At the r²SCAN level, monoclinic ordered CuGaTe₀.₅S₁.₅ (space group C2, monoclinic) shows a C46 of -0.3 GPa. According to r²SCAN+U, KCrV2O7 (space group P2/c) has a C44 of 69.8 GPa, a C55 of 30.1 GPa, a C66 of 35.5 GPa, a C15 of -2.1 GPa, a C25 of -8.9 GPa and a C35 of -25.1 GPa. According to r²SCAN+U, triclinic Ni₂Mn₃V(PO₄)₆ (space group P1, triclinic) has a C44 of 63.3 GPa, a C55 of 42.2 GPa, a C66 of 50.4 GPa, a C14 of -3.3 GPa, a C15 of 4.9 GPa and a C16 of 1.5 GPa. According to r²SCAN+rVV10, monoclinic ordered SnSe₀.₅S₁.₅ (space group Cm, monoclinic) has a C44 of 39.3 GPa, a C55 of 26.0 GPa, a C66 of 16.5 GPa, a C15 of -10.0 GPa, a C25 of -9.0 GPa and a C35 of -32.0 GPa. At the r²SCAN+rVV10 level, orthorhombic GaSb₃Se₆ (space group Cmc2₁, orthorhombic) (remark: elastically unstable) shows a C11 of 54.1 GPa, a C12 of 8.1 GPa, a C13 of 13.9 GPa, a C22 of 31.6 GPa, a C23 of 8.8 GPa and a C33 of 32.0 GPa. According to r²SCAN, monoclinic Pd₃Sn₄ (space group C2/m, monoclinic) has a C44 of 46.4 GPa, a C55 of 32.9 GPa, a C66 of 33.9 GPa, a C15 of -13.1 GPa, a C25 of -0.1 GPa and a C35 of -4.5 GPa. At the r²SCAN level, monoclinic Hf₄PdPt₃ (space group Pm, monoclinic) shows a C11 of 276 GPa, a C12 of 150 GPa, a C13 of 137 GPa, a C22 of 288 GPa, a C23 of 164 GPa and a C33 of 205 GPa. According to r²SCAN, monoclinic Ca₂CuSn₂ (space group C2/m, monoclinic) has a C44 of 36.6 GPa, a C55 of 37.3 GPa, a C66 of 31.0 GPa, a C15 of 4.2 GPa, a C25 of 4.8 GPa and a C35 of -1.3 GPa. According to r²SCAN+rVV10, MnSbSe2Br (space group Pnma) has a C44 of 30.2 GPa, a C55 of 21.4 GPa and a C66 of 21.7 GPa. At the r²SCAN+rVV10 level, monoclinic C₈H₁₃N₃O₅ (space group P2₁, monoclinic) shows a C44 of 14.2 GPa, a C55 of 4.6 GPa, a C66 of 7.0 GPa, a C15 of 3.9 GPa, a C25 of 3.3 GPa and a C35 of -1.8 GPa. At the r²SCAN level, monoclinic TaVSi₄ (space group P2, monoclinic) shows a C11 of 395 GPa, a C12 of 76.4 GPa, a C13 of 72.0 GPa, a C22 of 473 GPa, a C23 of 92.4 GPa and a C33 of 371 GPa. At the r²SCAN+rVV10 level, monoclinic HfSnSe₄ (space group P2/m, monoclinic) shows a C11 of 98.3 GPa, a C12 of 27.2 GPa, a C13 of 15.7 GPa, a C22 of 116 GPa, a C23 of 13.2 GPa and a C33 of 29.7 GPa. According to r²SCAN, cubic CuIn₅S₈ (space group F4̄3m, cubic) has a C11 of 97.8 GPa, a C12 of 65.8 GPa and a C44 of 42.6 GPa. At the r²SCAN+U level, MnGeO₃ ilmenite shows a C11 of 344 GPa, a C12 of 154 GPa, a C13 of 106 GPa, a C33 of 264 GPa, a C44 of 46.6 GPa and a C14 of 14.2 GPa. According to r²SCAN, tetragonal Fe₅CoRh₂ (space group I4/mmm, tetragonal) has a C11 of 366 GPa, a C12 of 105 GPa, a C13 of 152 GPa, a C33 of 313 GPa, a C44 of 131 GPa and a C66 of 90.4 GPa. At the r²SCAN level, monoclinic Y₄Au₂In₅ (space group P2/m, monoclinic) shows a C44 of 48.2 GPa, a C55 of 33.2 GPa, a C66 of 48.9 GPa, a C15 of -7.1 GPa, a C25 of 1.5 GPa and a C35 of 4.1 GPa.